Computed values

Task: estimate the DFT-r2SCAN result for the yttrium iron rhodium boride Y2Fe2Rh3B4 (Fmmm).
Answer: Fermi-level density of states 0.37 per eV per atom

Q: What does DFT-r2SCAN give for the iron palladium selenide FePd2Se2 (Ibam)?
A: The C11 is 136 GPa, the C12 is 63.6 GPa, the C13 is 69.8 GPa, the C22 is 116 GPa, the C23 is 82.8 GPa and the C33 is 178 GPa.

Task: estimate the DFT-r2SCAN result for ZnSiAsP (Cc).
Answer: average Zn Bader charge 0.63 e, average Si Bader charge 1.76 e, average As Bader charge -1.01 e and average P Bader charge -1.37 e

Task: estimate the r2SCAN+rVV10 result for C16H14Cu2I2S2 (P-1).
Answer: electron DOS effective mass 9.3 m_0, effective DOS N_c (T = 300 K) 7.1e+20 cm⁻³, energy of the next conduction band above the lowest one 0.05 eV, effective mass of a hole (m*_h) 26 m_0, DOS effective mass m*_DOS (holes) 12 m_0 and VB effective density of states at 300 K 1e+21 cm⁻³

Task: estimate the DFT-r2SCAN result for the barium rhodium germanide BaRh2Ge2 (I4/mmm).
Answer: real part of the relative permittivity at 633 nm 0.33 and imaginary relative permittivity (2nk) at 633 nm 14

Task: estimate the r2SCAN+rVV10 result for Ca2La4Sb3O2 (I4/mmm).
Answer: occupation n_5d per La atom 2.0, barycentre of the filled part of the La 5d band referenced to the Fermi energy -2.77 eV, occupation n_4f per La atom 0.2, barycentre of the filled part of the La 4f band referenced to the Fermi energy -2.76 eV, occupation n_5s per Sb atom 1.6 and barycentre of the filled part of the Sb 5s band referenced to the Fermi energy -9.35 eV

Q: What does r2SCAN+rVV10 give for Dy4BIBr4 (C2/m)?
A: The size of the I NMR quadrupolar coupling C_Q is 304 MHz and the highest pure quadrupole resonance frequency of iodine is 83.7 MHz.

Q: What does r2SCAN+rVV10 give for intermetallic LaY2Bi3 (Immm)?
A: The average La Bader charge is 1.54 e, the average Y Bader charge is 1.71 e and the average Bi Bader charge is -1.65 e.

Task: estimate the r2SCAN+rVV10 result for Sr9Bi3N2 (P-3m1) (remark: metallic, and in good metals electrons carry most of the heat).
Answer: Pugh's ratio B/G 1.43, longitudinal sound velocity 3.58 km/s, speed of sound (transverse waves) 2.15 km/s, average sound velocity 2.38 km/s, Debye temperature (Θ_D) 225 K and glass limit of κ_lat 0.44 W/mK

Q: What does DFT-r2SCAN give for KGeClF2 (P2_1/m)?
A: The CBM effective mass is 2.40 m_0.

Task: estimate the DFT-r2SCAN result for the nickel gallium silicide NiGaSi (F-43m).
Answer: average Ni Bader charge -0.74 e, average Ga Bader charge 0.52 e and average Si Bader charge 0.22 e

Task: estimate the r2SCAN shifted to the HSE06 gap result for Li2InAsS4 (Imma).
Answer: theoretical absorption threshold measured from the band-gap energy 0.80 eV, direct-transition absorption onset at α = 10 × 10⁴ cm⁻¹ 2.87 eV, optical absorption coefficient for vertical transitions at a wavelength of 589 nm 0.00 per μm and ideal PCE at 0.5 μm absorber thickness (direct transitions only) 6.2 %

Task: estimate the r2SCAN+rVV10 result for BaAu2Bi4 (P42/mnm).
Answer: occupation n_5p per Ba atom 6.0, barycentre of the filled part of the Ba 5p band referenced to the Fermi energy -14.11 eV, occupation n_5d per Au atom 9.7, barycentre of the filled part of the Au 5d band referenced to the Fermi energy -4.82 eV, occupation n_6s per Bi atom 1.9 and barycentre of the filled part of the Bi 6s band referenced to the Fermi energy -10.98 eV

Task: estimate the DFT-HSE06 result for Tl3Mn3VS8 (R-3m).
Answer: theoretical band gap in one spin channel 1.01 eV

Task: estimate the r2SCAN+rVV10 result for the potassium gadolinium manganese sulfide KGdMnS3 (Cmcm).
Answer: E_form -1.8 eV per atom

Q: What does DFT-r2SCAN give for intermetallic Mg5Ga (Cmmm)?
A: The unscreened Drude plasma energy is 7.47 eV, the lowest principal unscreened plasma frequency is 7.40 eV, the lowest-energy plasmon is 11.75 eV, the plasmonic FOM (−Re ε/Im ε) at 633 nm is 2.1, the fraction of incident sunlight absorbed by an opaque specimen is 14 % and the VLT (10 nm film) is 19 %.

Task: estimate the r2SCAN+rVV10 result for the rubidium cerium aluminum sulfide RbCeAlS4 (P2_1/m).
Answer: CBM effective mass 38.00 m_0

Task: estimate the r2SCAN+rVV10 result for the francium sodium neptunium chloride Fr2NaNpCl6 (Fm-3m).
Answer: magnetic moment per atom 0.4 μB/atom

Task: estimate the r2SCAN+U result for the strontium magnesium nickel oxide SrMg14NiO16 (Pmmm).
Answer: spacing between the uppermost valence band and the next one of like spin 0.29 eV

Task: estimate the DFT-r2SCAN result for intermetallic La6PdAg (I4/mmm).
Answer: Fermi-level density of states 1.24 per eV per atom

Task: estimate the DFT-r2SCAN result for Y2CSe (R3m).
Answer: energy separation ΔE to the next valence band 0.00 eV

Task: estimate the DFT-r2SCAN result for Li2Pd5Sn (I4/mmm).
Answer: Pd 4d partial density of states at the Fermi level per eV per Pd atom 0.30, Sn 5s partial density of states at the Fermi level per eV per Sn atom 0.060 and Sn 5p partial density of states at the Fermi level per eV per Sn atom 0.35

Q: What does DFT-r2SCAN give for Sr3Ag4In4 (Immm)?
A: The unscreened Drude plasma energy is 3.98 eV, the lowest principal unscreened plasma frequency is 3.48 eV, the lowest-energy plasmon is 10.03 eV, the plasmonic FOM (−Re ε/Im ε) at 633 nm is 0.25, the fraction of incident sunlight absorbed by an opaque specimen is 36 % and the VLT (10 nm film) is 27 %.

Task: estimate the r2SCAN shifted to the HSE06 gap result for BaZnTe2O7 (Ama2).
Answer: zero-frequency electronic refractive index 1.96, electronic contribution to the dielectric constant 3.86, refractive index at 589 nm 2.01, long-wavelength birefringence 0.104, birefringence value (Δn) at λ = 589 nm 0.119 and V-number 29

Q: What does DFT-r2SCAN give for Pr2InGe2 (P4/mbm)?
A: The average Pr Bader charge is 1.39 e, the average In Bader charge is -0.38 e and the average Ge Bader charge is -1.20 e.

Q: What does DFT-r2SCAN give for intermetallic Ni3RhZn4 (Pmmm)?
A: The absorptive part of the interband relative permittivity at 3 eV is 8.0 and the absorptive part of the interband relative permittivity at 5 eV is 9.1.

Q: What does DFT-r2SCAN give for the strontium gallium germanide Sr2Ga3Ge (Pmm2)?
A: The wavelength at the reflectance minimum is 430 nm and the reflectance at the local minimum of the reflection spectrum is 40 %.

Task: estimate the DFT-r2SCAN result for the bismuth zirconium oxide BiZr2O2 (I4/mmm).
Answer: absorptive part of the interband relative permittivity at 0.5 eV 3.8, absorptive part of the interband relative permittivity at 0.75 eV 9.1, absorptive part of the interband relative permittivity at 1 eV 13, absorptive part of the interband relative permittivity at 1.25 eV 14, absorptive part of the interband relative permittivity at 1.5 eV 14 and absorptive part of the interband relative permittivity at 2 eV 8.5

Q: What does DFT-r2SCAN give for intermetallic Fe4RhPd4 (I4/mmm)?
A: The E_form is -0.1 eV per atom.

Q: What does r2SCAN+rVV10 give for the zirconium niobium telluride ZrNbTe4 (P2/m)?
A: The occupation n_4d per Zr atom is 3.0, the barycentre of the filled part of the Zr 4d band referenced to the Fermi energy is -2.79 eV, the occupation n_4d per Nb atom is 4.2, the barycentre of the filled part of the Nb 4d band referenced to the Fermi energy is -2.70 eV, the occupation n_5s per Te atom is 1.8 and the barycentre of the filled part of the Te 5s band referenced to the Fermi energy is -11.34 eV.

Task: estimate the r2SCAN+rVV10 shifted to the HSE06 gap result for LiNpICl4 (C2/m).
Answer: zero-frequency electronic refractive index 1.90, electronic contribution to the dielectric constant 3.62, refractive index at 589 nm 1.99, long-wavelength birefringence 0.087, birefringence value (Δn) at λ = 589 nm 0.145 and direct-transition absorption onset at α = 1 × 10⁴ cm⁻¹ 2.61 eV

Q: What does DFT-r2SCAN give for intermetallic Hf2Ni3Zn2 (R-3m)?
A: The intensity reflection coefficient at 450 nm is 45 %, the intensity reflection coefficient at 550 nm is 47 %, the intensity reflection coefficient at 633 nm is 54 % and the intensity reflection coefficient at 650 nm is 53 %.